When BaSeP2O8 (C2/m) is calculated with DFT-r2SCAN, the unit-cell edge length a is 8.050 Å, the length of lattice vector b is 5.252 Å, the unit-cell edge length c is 7.892 Å, the ρ is 4.063 g/cm3, the average nearest-neighbor distance ⟨d_NN⟩ is 1.673 Å and the cell angle beta (conventional cell) is 95.59 degrees.
We ran DFT (LDA) on the (11-20) surface of LaYBi2 (R-3m) (6.8 Å film) and found that its average DOS within approximately ±0.2 eV of the Fermi level is 0.581 states/eV per atom.
When the (110) surface of Heusler Co2MnGa (6.0 Å slab) is calculated with DFT-PBEsol, the magnetic moment per atom is 1.12 μ_B/atom.
We ran DFT-r2SCAN on Fe5Pt3PdNi (P4mm) and found that its wavenumber of the lowest-lying optical phonon at the Brillouin zone centre (negative if imaginary) is 43.03 cm⁻¹.
We ran optB88-vdW on MgLuAlO4 (R3m) and found that its computed band gap is 3.89 eV.
When the (010) surface of CaNi2In2 (C2/m) (9.9 Å slab) is calculated with DFT-r2SCAN, the workfunction is 3.82 eV.
We ran optPBE-vdW on a substitutional Se impurity at the Te site in ordered Cd0.75Hg0.25Te (I-42m) (1 in every 16 substituted) (remark: doubtful: it includes the strain energy of another functional's geometry) and found that its substitutional energy is -0.22 eV.
When NbWIrO9 (P3) is calculated with DFT-r2SCAN, the average DOS within approximately ±0.4 eV of the Fermi level is 0.325 states/eV per atom.
When KTe (P6_3/mmc) is calculated with DFT-HSE06, the computed largest gap near E_F is 1.527 eV and the computed HOMO-LUMO gap is 1.527 eV.
We ran MS0 on the (100) surface of SrCa4Ag2 (P21/m) (7.7 Å film) and found that its average DOS within approximately ±0.2 eV of the Fermi level is 0.758 states/eV per atom.
We ran r2SCAN+D3(BJ) on the neutral Mg vacancy (site 3 of 3) in CaMg6Cu6 (C2/m) (supercell size: 26 atoms, reference: pure elements) (remark: doubtful: it includes the strain energy of another functional's geometry) and found that its E_form is 1.28 eV.
When a thin film exposing the (001) face of Au6Cu5In (≈13-Å-thick layer, film plane {110} in the underlying cubic frame, outermost Au exchanged for Ag) is calculated with N12, the average DOS within approximately ±0.2 eV of the Fermi level is 0.267 states/eV per atom.
We ran DFT-r2SCAN on Ti2VO6 (Pnnm) and found that its magnetic moment per atom is 0.11 μ_B/atom.
When FeW3 (Fm-3m) is calculated with DFT-r2SCAN, the unit-cell edge length a is 6.217 Å.
We ran HSE12 on the (100) surface of La2Ni2Sn (P4/mbm) (11.2 Å film) (remark: doubtful) and found that its workfunction is 2.29 eV.
When the (001) surface of Ag4Cu (C2/c) (9.2 Å slab) is calculated with DFT-r2SCAN, the workfunction is 4.48 eV.
We ran DFT-PBEsol on a substitutional Sb impurity at the S site (site 1 of 3) in AgCu2PS4 (Pmn2_1) (1 in every 16 substituted) and found that its substitutional energy is 1.97 eV.
We ran AM05 on a neutral Al-on-Ag antisite (site 1 of 3) in Ba2Ag4Ga3Al (C222) (30-atom cell, from the pure elements) (remark: doubtful: it includes the strain energy of another functional's geometry) and found that its E_form is -0.38 eV.
When a neutral Ga self-interstitial in CsFeGaF6 (P312) (27-atom supercell) is calculated with r2SCAN+rVV10 (remark: doubtful: the moment doesn't fit the electron count, so bands are partly filled on this k-mesh), the computed largest gap near E_F is 1.914 eV and the computed HOMO-LUMO gap is 0.000 eV.
When SrMgPdSi2 (I-4m2) is calculated with DFT-r2SCAN, the volume per atom is 19.8 Å3/atom.
When a (110) film of CoGaGe (about 10 Å thick (on the ordered crystal's own axes), with Ni for the outermost Co) is calculated with DFT-r2SCAN, the average DOS within approximately ±0.2 eV of the Fermi level is 0.594 states/eV per atom.
When the (001) surface of BaRh4Sn6 (I-42m) (14.4 Å slab) is calculated with HSE12s (remark: doubtful: it includes the strain energy of another functional's geometry), the surface energy per unit area is 1.02 J/m2.
We ran DFT-PBEsol on Cu4In (Imma) and found that its volume per atom is 13.2 Å3/atom.
When Sc6AlGaO (F-43m) is calculated with DFT-PBEsol, the volume per atom is 18.3 Å3/atom.